DFT results

According to vdW-DF-C09, ordered Zr0.5Ti0.5SSe (Cm) (remark: doubtful: it includes the strain energy of another functional's geometry) has a ΔHf of -1.48 eV atom⁻¹.
According to GGA-PBEsol, Ge2SnTe4 (C2/m) has a ΔHf of -0.10 eV atom⁻¹.
At the r²SCAN level, ZrRhZnIn (F-43m) shows a ΔHf of -0.55 eV atom⁻¹.
At the HSE06 level, Zr3NbCo8 (R3m) shows a ΔHf of 0.30 eV atom⁻¹.
According to r²SCAN, SnSe (P21/m) (remark: doubtful: it includes the strain energy of another functional's geometry) has a ΔHf of -0.44 eV atom⁻¹. In experiments on SnSe (Pnma), the formation enthalpy is -21.7 kcal/mol (298 K, hot-zone calorimetry).
According to r²SCAN, Mg2IrSi2 (P4/mbm) has a ΔHf of -0.50 eV atom⁻¹.
According to r²SCAN, Ni5Ag3 (Cmmm) (remark: doubtful) has a ΔHf of 0.32 eV atom⁻¹.
According to rVV10, a 2D form of GeSSe (Pmm2) (number of layers: 1) has a ΔHf of -0.18 eV atom⁻¹.
According to BEEF-vdW, Ni2InSnBi2 (P4_2/mcm) (remark: doubtful: it includes the strain energy of another functional's geometry) has a ΔHf of 0.01 eV atom⁻¹.
At the HSE06 level, Mg2Sc2MnS6 (C2/m) shows a ΔHf of -1.77 eV atom⁻¹.
According to LDA, MgPb2Sn3Te6 (C2/m) (remark: doubtful: it includes the strain energy of another functional's geometry) has a ΔHf of -0.41 eV atom⁻¹.
At the OFR2 level, PuPd2Si2 (I4/mmm) (remark: not the ground state; doubtful: it includes the strain energy of another functional's geometry) shows a ΔHf of -0.78 eV atom⁻¹.
According to r²SCAN, La2YIn3Se6 (C2/m) has a ΔHf of -1.54 eV atom⁻¹.
According to LDA, CsScMnBr6 (P312) (remark: doubtful: it includes the strain energy of another functional's geometry) has a ΔHf of -1.76 eV atom⁻¹.
According to GGA-PBEsol, Ru2Co5Cu5 (P3m1) has a ΔHf of 0.12 eV atom⁻¹.
At the LAK level, Mg2Pt5AsP (P4mm) shows a ΔHf of -0.58 eV atom⁻¹.
According to GGA-PBEsol, Au3Ag5 (I-4m2) has a ΔHf of -0.05 eV atom⁻¹.
At the PET-OMat-S (machine-learned potential) level, Ti2WCo3Ge3 (Amm2) shows a ΔHf of -0.40 eV atom⁻¹.
According to r2SCAN+SOC, TiRhSi (Pnma) (remark: doubtful: it includes the strain energy of another functional's geometry) has a ΔHf of -1.03 eV atom⁻¹.
According to GGA-PBEsol, CrRh2 (I4_1/amd) has a ΔHf of -0.07 eV atom⁻¹.
At the WC level, Ti2MoMn3 (P4/mmm) (remark: doubtful: it includes the strain energy of another functional's geometry) shows a ΔHf of -0.23 eV atom⁻¹.
According to HSE06, Cs2CuNbS4 (Fddd) has a ΔHf of -1.23 eV atom⁻¹.
At the SevenNet-l3i5 (machine-learned potential) level, Ti3Pd3GeSi2 (Imm2) shows a ΔHf of -0.64 eV atom⁻¹.
At the HSE06 level, CoPd5HfGe4 (Amm2) shows a ΔHf of -0.55 eV atom⁻¹.
At the HSE06 level, SrPbTe2 (P-31m) shows a ΔHf of -1.16 eV atom⁻¹.
According to LDA, Pb3Sn2STe4 (R3m) (remark: doubtful: it includes the strain energy of another functional's geometry) has a ΔHf of -0.39 eV atom⁻¹.
At the vdW-DF level, SrNiAs2 (Cmcm) (remark: doubtful: it includes the strain energy of another functional's geometry) shows a ΔHf of -0.67 eV atom⁻¹.
According to HSE06, Cu2SiSe3 (Imm2) (remark: doubtful: it includes the strain energy of another functional's geometry) has a ΔHf of -0.41 eV atom⁻¹.
At the PBEsol+D3(BJ) level, ordered In0.4Al0.6P (C2) (remark: doubtful: it includes the strain energy of another functional's geometry) shows a ΔHf of -0.36 eV atom⁻¹.
According to GGA-PBEsol, PdSi3P2 (P1) has a ΔHf of -0.33 eV atom⁻¹.
According to r2SCAN+SOC, Sc3Rh2In3 (P-62m) has a ΔHf of -0.77 eV atom⁻¹.
According to BEEF-vdW, ScZr2Co (Pnma) (remark: doubtful: it includes the strain energy of another functional's geometry) has a ΔHf of -0.18 eV atom⁻¹.